When Se on As's site in Be2GeSiAs4 (I-4) is calculated with a hydrogen-like model (on r2SCAN's band mass) (remark: a hydrogen-like estimate), the donor level below the CBM (HSE06) is 0.03 eV and the HSE06 energy separation between the deepest defect level and the nearest band edge is 0.03 eV.
We ran the study of a defect in HSE06 (with r2SCAN's lattice and size correction) on Cr on Zr's site in Hf3ZrO8 (P-1) and found that its donor level below the CBM (HSE06) is 4.76 eV, its defect acceptor charge transition level (CTL) relative to E_V from the HSE06 hybrid functional is 1.47 eV and its HSE06 energy separation between the deepest defect level and the nearest band edge is 1.47 eV.
We ran the study of a defect in HSE06 (with r2SCAN+rVV10's lattice and size correction) on Sb at the Mg position in Mg₂CdSe₃ (Cc) and found that its donor level below the CBM (HSE06) is 0.68 eV, its defect acceptor charge transition level (CTL) relative to E_V from the HSE06 hybrid functional is 2.76 eV and its HSE06 energy separation between the deepest defect level and the nearest band edge is 0.68 eV.
When Ge on Ga's site in Ga7AlP8 (F-43m) is calculated with the study of a defect in HSE06 (with r2SCAN's lattice and size correction), the donor level below the CBM (HSE06) is 0.21 eV and the HSE06 energy separation between the deepest defect level and the nearest band edge is 0.21 eV.
We ran the study of a defect in HSE06 (with r2SCAN's lattice and size correction) on Os at the Nb position in fergusonite YNbO₄ and found that its donor level below the CBM (HSE06) is 2.78 eV, its defect acceptor charge transition level (CTL) relative to E_V from the HSE06 hybrid functional is 3.57 eV and its HSE06 energy separation between the deepest defect level and the nearest band edge is 2.54 eV.
When Ta on Zr's site in Zr7O11N2 (P1) is calculated with the study of a defect in HSE06 (with r2SCAN's lattice and size correction), the donor level below the CBM (HSE06) is 0.78 eV, the defect acceptor charge transition level (CTL) relative to E_V from the HSE06 hybrid functional is 3.80 eV and the HSE06 energy separation between the deepest defect level and the nearest band edge is 0.78 eV.
When Cl at the O position in Lu₃TaO₇ (C222₁) is calculated with the study of a defect in HSE06 (with r2SCAN's lattice and size correction), the donor level below the CBM (HSE06) is 1.27 eV, the defect acceptor charge transition level (CTL) relative to E_V from the HSE06 hybrid functional is 3.85 eV and the HSE06 energy separation between the deepest defect level and the nearest band edge is 1.27 eV.
We ran the study of a defect in HSE06 (with r2SCAN+rVV10's lattice and size correction) on La at the Sn position in ZrSnO₃ (R3̄) and found that its donor level below the CBM (HSE06) is 0.61 eV and its HSE06 energy separation between the deepest defect level and the nearest band edge is 0.61 eV.
When interstitial Ag in BaSm5Al3Si9ON20 (P1) is calculated with the study of a defect in HSE06 (with r2SCAN's lattice and size correction) (remark: 4f levels left out), the donor level below the CBM (HSE06) is 1.64 eV, the defect acceptor charge transition level (CTL) relative to E_V from the HSE06 hybrid functional is 2.73 eV and the HSE06 energy separation between the deepest defect level and the nearest band edge is 1.64 eV.
When Fe on Pb's site in Pb2MgO5 (Cmcm) is calculated with the study of a defect in HSE06 (with r2SCAN's lattice and size correction), the donor level below the CBM (HSE06) is 0.14 eV and the HSE06 energy separation between the deepest defect level and the nearest band edge is 0.71 eV.
We ran a hydrogen-like model (on r2SCAN's band mass) on O at the N position in wurtzite GaN (remark: a hydrogen-like estimate) and found that its donor level below the CBM (HSE06) is 0.03 eV and its HSE06 energy separation between the deepest defect level and the nearest band edge is 0.03 eV.
When As at the Zn position in ZnBe₃Te₄ (P4̄3m) is calculated with the study of a defect in HSE06 (with r2SCAN's lattice and size correction), the donor level below the CBM (HSE06) is 1.22 eV, the defect acceptor charge transition level (CTL) relative to E_V from the HSE06 hybrid functional is 1.87 eV and the HSE06 energy separation between the deepest defect level and the nearest band edge is 1.22 eV.
When Ti at the Bi position in BiInTe₃ (P2₁/m) is calculated with the study of a defect in HSE06 (with r2SCAN+rVV10's lattice and size correction), the donor level below the CBM (HSE06) is 0.31 eV and the HSE06 energy separation between the deepest defect level and the nearest band edge is 0.31 eV.
When Se at the Ge position in Sn₃GeO₈ (Immm) is calculated with the study of a defect in HSE06 (with r2SCAN's lattice and size correction), the donor level below the CBM (HSE06) is 1.29 eV and the HSE06 energy separation between the deepest defect level and the nearest band edge is 1.29 eV.
We ran the study of a defect in HSE06 (with r2SCAN's lattice and size correction) on Zn on Na's site in Na3ErV2O8 (P21/c) (remark: 4f levels left out) and found that its donor level below the CBM (HSE06) is 1.31 eV, its defect acceptor charge transition level (CTL) relative to E_V from the HSE06 hybrid functional is 4.09 eV and its HSE06 energy separation between the deepest defect level and the nearest band edge is 1.31 eV.
We ran the study of a defect in HSE06 (with r2SCAN's lattice and size correction) on Ti vacancy in Pb2ZrTiO6 (I4mm) and found that its donor level below the CBM (HSE06) is 2.88 eV, its defect acceptor charge transition level (CTL) relative to E_V from the HSE06 hybrid functional is 0.67 eV and its HSE06 energy separation between the deepest defect level and the nearest band edge is 0.67 eV.